First-principles data

- Ag1 Ba1 Cu4 (space group No. 65), compare: mixture: DFT-LDA LDA equilibrium volume 16.48 Å^3/atom, LDA formation energy -0.002 eV per atom
- Ca1 Sb2 Zr1 (space group No. 166), compare: mixture: DFT-LDA LDA equilibrium volume 26.22 Å^3/atom, LDA formation energy -0.877 eV per atom